Calculated properties

Task: estimate the DFT (PBEsol) result for stannite Cu2CdGeSe4 (I-42m) (-1.2% biaxial strain in the (001) plane) (remark: doubtful).
Answer: mean in-plane stress (negative in compression) -0.653 GPa

Q: What does PBE+D3(BJ) give for trigonal Ga8TeSe7 (P3m1) (-0.8% isotropic strain within the (0001) plane)?
A: The cell length a is 3.789 Å, the cell length c is 32.17 Å, the ρ is 5.141 g/cm3, the average distance from each atom to its closest neighbor is 2.475 Å, the distance from tellurium to the closest atom in its first coordination shell is 2.606 Å and the longest Te–X distance (X = first-shell neighbor) is 2.606 Å.

Task: estimate the MEAM (force field) result for L12 Fe3Pt (at a pressure of 3 GPa).
Answer: lowest zone-center optical phonon frequency (negative if imaginary) 148.8 cm⁻¹

Task: estimate the PET-OMat-S (machine-learned potential) result for tetragonal CoAl3 (P4/mmm) (ε_[100] = -1.2%, uniaxial).
Answer: volume per atom 14.1 A^3/atom